DFT results

r2SCAN+rVV10 with HSE06 band edges predicts that Nd2O2Se(0001) [P-3m1] covered by La2Si2O7(001) [P21/c] (remark: 4f levels left out) has a valence band lineup (film measured from the substrate) of -2.85 eV and a conduction band lineup (film measured from the substrate) of 1.11 eV.
r2SCAN+rVV10 predicts that AlInAs2(100) [P-4m2] [zincblende (110)] covered by InP(110) [F-43m], coincidence cell 3 (remark: this method missed its lab check) has a valence band lineup (film measured from the substrate) of -0.20 eV and a conduction band lineup (film measured from the substrate) of -0.28 eV.
r2SCAN+rVV10 with HSE06 band edges gives P-3m1 La2O2Se(01-11) on Pm-3m SrTiO3(100) a valence band lineup (film measured from the substrate) of 1.38 eV and a conduction band lineup (film measured from the substrate) of 1.30 eV.
r2SCAN+rVV10 with HSE06 band edges gives HgCdTe2(001) [P-4m2] [zincblende (100)] covered by Al2O3(100) [C2/m] a valence band lineup (film measured from the substrate) of -3.01 eV and a conduction band lineup (film measured from the substrate) of 3.20 eV.
r2SCAN+rVV10 gives CdZnTe2(001) [P-4m2] [zincblende (100)] covered by CdSe(100) [F-43m], coincidence cell 4 (remark: not checked against measurements) a valence band lineup (film measured from the substrate) of -0.74 eV and a conduction band lineup (film measured from the substrate) of -0.94 eV.
r2SCAN+rVV10 with HSE06 band edges gives La2O2Se(0001) [P-3m1] covered by MoTe2(0001) [P63/mmc] a valence band lineup (film measured from the substrate) of -0.18 eV and a conduction band lineup (film measured from the substrate) of -2.23 eV.
r2SCAN+rVV10 with HSE06 band edges predicts that ZrO2(001) [P42/nmc] covered by CaNb2O6(010) [Pbcn] has a valence band lineup (film measured from the substrate) of -0.07 eV and a conduction band lineup (film measured from the substrate) of -0.48 eV.
r2SCAN+rVV10 with dielectric-dependent hybrid r2SCAN band edges predicts that F-43m InAs(110) on P-4m2 AlInAs2(100) [zincblende (110)], fit 3 (remark: this method missed its lab check) has a valence band lineup (film measured from the substrate) of 0.27 eV and a conduction band lineup (film measured from the substrate) of -1.03 eV.
r2SCAN+rVV10 predicts that BeTe(100) [F-43m] covered by InGaP2(001) [P-4m2] [zincblende (100)], coincidence cell 2 (remark: not checked against measurements) has a valence band lineup (film measured from the substrate) of -0.48 eV and a conduction band lineup (film measured from the substrate) of -1.13 eV.
r2SCAN+rVV10 with HSE06 band edges gives R3m InSe(0001) on R-3m GaGeTe(0001) a valence band lineup (film measured from the substrate) of -0.93 eV and a conduction band lineup (film measured from the substrate) of -0.61 eV.
r2SCAN+rVV10 with HSE06 band edges gives Ag2GeO3(001) [P212121] covered by BaS(100) [Fm-3m] a valence band lineup (film measured from the substrate) of -0.09 eV and a conduction band lineup (film measured from the substrate) of 1.74 eV.
DFT-HSE06 gives CuI(110) [F-43m] covered by CuAlTe2(110) [I-42d] (remark: not checked against measurements) a valence band lineup (film measured from the substrate) of 0.43 eV and a conduction band lineup (film measured from the substrate) of -0.01 eV.